Formula & Case & Functional & Distance from Zn to B (the 4 nearest B) [Å] & Stretching force constant between Zn and B (the 4 nearest B) [eV/Å²] & Distance from Zn to As (the 6 nearest As) [Å] & Stretching force constant between Zn and As (the 6 nearest As) [eV/Å²] \\
\hline
cubic boron arsenide & interstitial Zn atom, charge +2 & DFT-r2SCAN & 2.15 & 4.9 & 2.52 & 4.8 \\